r2SCAN gives Mg2Ag3Zn4 [C2/m] a bulk modulus of 82 GPa.